Simulation summary

According to HSE06 ΔSCF, an O atom (bonded to 2 Si at 1.61 to 1.64 Å with an angle of 149°; 2.4 Å from the defect's centre; 0.4 Å into the amorphous SiO2 from the interface) at interstitial H (charge +1; 0.6 Å into the Si from the interface) in a stack of SiO2 on (110) silicon (remark: atoms' shifts narrowly missed their lab check; one small model of the interface) has an O 1s core-level shift with respect to the mean binding energy in the interior of a-SiO2 without the defect of -0.13 eV.